Formula	Symmetry	Case	measured	Functional	Remark	Result
Ti5Ga4	P63/mcm	Hf substituting for Ti (14-fold site), 10% Hf	-	WC	-	mean density of states in a window of roughly ±0.4 eV centred on E_F 1.028 states/eV per atom
alpha-diantimony tritelluride	-	point defect Bi(Te) (3-fold site), sublattice concentration 1/21	-	r²SCAN+D3(BJ)	-	energy of substitution 0.50 eV
Td-tungsten(IV) telluride	-	-	formation enthalpy -38 kJ/mol (single crystal, 298.15 K, fluorine combustion calorimetry)	DFT (LDA)	doubtful: it includes the strain energy of another functional's geometry	ΔE_f -0.11 eV atom⁻¹
InAlO₃	R32, no. 155	neutral point defect V(O) (4-fold site), pure-element reservoirs, 40-atom supercell	-	PBEsol+D3	doubtful: it includes the strain energy of another functional's geometry	E_form 3.71 eV
GeSi5	P3m1	(11-20) surface, 7.7 Å film, hydrogen-capped	-	SCAN	-	IP 4.91 eV
SnPb2Si3Ge6	Cm	-	-	PET-OMAD-S (machine-learned potential)	-	ΔE_f 0.16 eV atom⁻¹
ruthenium monoaluminide (RuAl)	-	(110)-oriented film, ~12 Å thick, outermost Al replaced by Mg	-	DFT-PBE	-	mean density of states in a window of roughly ±0.2 eV centred on E_F 1.044 states/eV per atom
Sc₂GeHfO₇	Cm, no. 8	(010) face, t_film = 8.8 Å	-	r²SCAN+rVV10	-	electron affinity χ 2.57 eV